{"compound": "Bi3SbTe6", "system": "sheet, -3% biaxial strain in its plane", "method": "GGA-PBEsol", "orientationally averaged effective hole mass (harmonic average) [m_e]": 0.288, "E_strain [meV per atom]": 14.41, "average in-plane stress (tensile positive) [N/m]": -2.444}
{"compound": "ordered Sn1.5Ge0.5SiN4", "space_group": "Pm, monoclinic", "system": "-2% axial strain in the [001] direction", "method": "PBEsol+D3", "remark": "doubtful", "orientationally averaged effective hole mass (harmonic average) [m_e]": 4.629}
{"compound": "ZrTiCl8", "space_group": "P2", "system": "+0.5% biaxial strain in the (001) plane", "method": "r2SCAN+D3(BJ)", "remark": "doubtful", "orientationally averaged effective hole mass (harmonic average) [m_e]": 1.908}
{"compound": "ordered Si0.5Ge0.5", "space_group": "P3m1, trigonal", "system": "+1.5% [1-100]/[0001] shear strain", "method": "DFT-LDA", "remark": "doubtful: the gap is so narrow that the bands may be inverted", "orientationally averaged effective hole mass (harmonic average) [m_e]": 0.141}